[HSE] Zn7Sb (space group P-6m2) (remark: without LO-TO splitting): highest-frequency Γ mode without LO–TO splitting = 189 cm^-1
[rev-vdW-DF2] KRhSe2 (space group R-3m): heat of formation = -0.73 eV per atom
[mBEEF] Sc2NbZn (space group P4/mmm): density of states within about 0.2 eV of the Fermi energy = 0.806 states/eV per atom, ⟨vF⟩ = 3.205 10⁵ m/s
[HSE] Au2AgZn (space group C2/m) (remark: without LO-TO splitting): highest-frequency Γ mode without LO–TO splitting = 160 cm^-1
[GGA-PBEsol] PbFCl-type LaSeF: volume = 19.9 Å^3/atom
[r²SCAN] Zn2Sc6O (space group Fm-3m): frequency of the lowest Γ-point optical mode (negative values denote imaginary frequencies) = -68.54 cm^-1
[rVV10] As2Sb2SeSTe4 (space group P2/m): polycrystalline shear modulus in the Voigt-Reuss-Hill approximation = 21.04 GPa, isotropic Young's modulus in the Voigt–Reuss–Hill (VRH) scheme = 52.85 GPa, Poisson's ratio (Voigt–Reuss–Hill average) = 0.256
[r2SCAN+D3(BJ)] PtSnS2Te2 (space group P3m1): volume = 25.3 Å^3/atom
[PBEsol0] Mg4CdZnO6 (space group Pm): vt (polycrystal) = 2.997 km s⁻¹, elastic Debye temperature θD = 407.9 K
[GGA-PBEsol] RbLiAg2Te2 (space group P-3m1) (remark: doubtful): εs = 14.5
[GGA-PBEsol] Cs4Cd2SeS3 (space group Cm): me* = 0.28 mₑ
[rev-vdW-DF2] Ru2AlP (space group P4/mmm): volume = 12.9 Å^3/atom
[GGA-PBEsol] SrMg2PtZn (space group I4mm): volume = 22.4 Å^3/atom
[HSE] Ir3Ge (space group I4/mcm): density of states within about 0.4 eV of the Fermi energy = 0.405 states/eV per atom, polycrystalline shear modulus in the Voigt-Reuss-Hill approximation = 137.8 GPa, isotropic Young's modulus in the Voigt–Reuss–Hill (VRH) scheme = 361.8 GPa, c11 = 501.3 GPa, c12 = 228.4 GPa, c13 = 226.7 GPa
[r²SCAN] CsRbH4P2 (space group Pm): volume = 24.9 Å^3/atom
[DD-r2SCANH] Cs2ScAlTe4 (space group C2), +2% biaxial strain in the (001) plane: calculated Eg (direct) = 3.781 eV